Simulation summary

| Crystal | Symmetry | Case | Method | Remark | Result |
|---|---|---|---|---|---|
| free-standing HfO₂ slab (parent phase: tetragonal P42/nmc, orientation: (001), cation layers: 6) | - | indexed on a 3.6 × 3.6 × 5.2 Å cell, with 1 × (O replaced by 2 F) on each face per 25 Å² cell | LDA on r2SCAN+rVV10 geometries | not checked against measurements; the film left that phase as it relaxed, and what it became depends on the search; the bare film is only metastable | energy change from the bare film (per O replaced by 2 F, taking up HF and giving off H2O, negative if favorable) -3.233 eV |
| bare alpha-quartz SiO₂(0001) capped by Si–O–Si bridges | - | one impact of a neutral 25 eV H atom, incident along the normal, aimed at a point 0.1 Å from the highest Si atom, on a line that passes 1.57 Å from O at the top and 1.51 Å from O 0.1 Å below the top, slab at 0 K, at the moment of the greatest force on the projectile | PBEsol on r2SCAN geometries | not checked against measurements; the pseudopotentials make the closest collision's repulsion too low; one trajectory, not a mean | potential energy (relative to the slab at rest and the projectile far away) 23.45 eV |
| OH-terminated 4H-SiC(0001) (one OH per surface Si atom) | - | band of the bend of OH bonded to Si (5 modes per cell) at the reacting site after the step O-H* + MoO2Cl2 → O-MoO2Cl* + HCl, 1.0 nm² cell | GGA-PBEsol | an idealized termination; the product may have lower forms | harmonic wavenumber (intensity-weighted mean) 973 cm-1 |
| reaction Ru(hfac)2(CO)2(g) + 6 N2O(g) → Ru(s) + 5 CF2O(g) + 7 CO(g) + 6 N2(g) + 2 HF(g) | - | hfac: hexafluoroacetylacetonate | RPBE//rev-vdW-DF2 | this method missed its lab check, putting depositions too far uphill | electronic reaction energy -9.27 eV; reaction free energy with each gas at 1 bar (200 °C) -20.49 eV; reaction free energy with each gas at 1 bar (300 °C) -22.60 eV; reaction free energy with each gas at 1 bar (400 °C) -24.71 eV |
| beryllium-doped AlP (F-43m) with a dopant concentration of 3.8×10²⁰ atoms/cm³ (1.56% of the aluminum replaced) | - | periodic array of neutral dopants, at the undoped r2SCAN lattice, no spin-orbit coupling | TASK on r2SCAN geometries | not checked against measurements | calculated band gap of the undoped host 2.491 eV |
| free-standing HfO₂ slab (parent phase: tetragonal P42/nmc, orientation: (101), cation layers: 6) | - | indexed on a 3.6 × 3.6 × 5.2 Å cell, with 2 H2O taken up on each face, doped with 1 Si for Hf per 45 Å² cell, dopants in the middle layers | LDA on r2SCAN+rVV10 geometries | not checked against measurements; sensitive to the arrangement of H; its sign can depend on which middle layer the dopants took | change on doping in the vacuum-level step (face with the higher vacuum level before doping minus face with the lower vacuum level before doping) -0.15 eV |
| alpha-Al2O3 | R-3c | interstitial C, in its lowest form at each charge | DD-r2SCAN | a doubtful state; the supercell may bias an open shell's anisotropy; not checked against measurements | lowest principal value of the elastic dipole (positive if it expands the crystal) (charge -1, Fermi level at the valence band top) 9.3 eV; middle principal value of the elastic dipole (positive if it expands the crystal) (charge -1, Fermi level at the valence band top) 21.2 eV; highest principal value of the elastic dipole (positive if it expands the crystal) (charge -1, Fermi level at the valence band top) 33.0 eV |
| silicon | Fd-3m | Hf_Si at the 60° perfect dislocation, Burgers vector 1/2⟨110⟩, line along ⟨110⟩, glide plane (111), core structure: glide set, with a 5/7 ring and its core atoms paired along the line, one defect per 15.4 Å of line | r²SCAN | this method missed its lab check | binding energy to the dislocation (positive if they attract, Fermi level 0.21 eV above the valence band) 1.51 eV; binding energy to the dislocation (positive if they attract, Fermi level 0.34 eV above the valence band) 1.51 eV |
| bixbyite In2O3 | Ia-3 | Ag on In's site, charge -1, spin 1/2, on the In site with 6 O at a mean 2.19 Å, about C2 symmetry, nucleus: In with 6 O at 2.15 to 2.19 Å, 3.75 Å from the atom with the most spin, mean of 2 alike | HSE | the isotropic part lacks core polarization | principal ¹¹⁵In hyperfine value (smallest in size) -11.0 MHz; principal ¹¹⁵In hyperfine value (middle in size) -15.6 MHz; principal ¹¹⁵In hyperfine value (largest in size) -16.0 MHz |
| GaN(10-10) with all Ga on-top sites singly occupied by NH₂ and all N on-top sites by H | - | band of the Ga-N stretch of NH2 bonded to Ga (4 modes per cell) at the reacting site before the step N-H* + HfCl4 → N-HfCl3* + HCl, 1.0 nm² cell | GGA-PBEsol | - | mean length of the stretching bonds 1.894 Å |
| zinc-blende GaAs | F-43m | O on As's site next to Si on As's site, charge -1, spin 1/2, about C1 symmetry, nucleus: Ga with 4 As at 2.44 to 2.46 Å, 4.03 Å from the atom with the most spin | PBEsol on HSE06 geometries | this charge is never the stable one | net spin on the atom (in its Voronoi cell) 0.024 electrons |